Calculated properties

compound	symmetry	system	method	remark	result
In4AlBN6	No. 156	-	PBEsol	-	formation energy -0.16 eV per atom
NbTi3O8	No. 12	-1.2% biaxial strain in the (001) plane	LAK	doubtful	electronic DOS in a window of about ±0.4 eV centered on the Fermi energy 0.338 states/eV per atom
stannite CuZn2GaS4	-	-1.5% uniaxial strain along [001]	PBEsol	doubtful	ε(0) 9.8
Se	Pmc21	at 1.5 GPa	PBE+D2	doubtful: it includes the strain energy of another functional's geometry	enthalpy difference with respect to the P3121 structure 94.14 meV per atom